formula & symmetry & functional & lifetime of delocalized positrons in the perfect lattice [ps] \\
\hline
spinel ZnCo2O4 & - & two-component LDA & 129 \\
ordered Na1.5Li0.5Mo3Se4 & P-1, #2 & r2SCAN, with the LDA for the positron & 222 \\
W3FeB3 & Cmcm, #63 & r2SCAN, with the LDA for the positron & 90 \\
Ba4Bi2Se & I-42d, #122 & r2SCAN, with the LDA for the positron & 243 \\
B13C3N12 & P-3m1, #164 & r2SCAN, with the LDA for the positron & 222 \\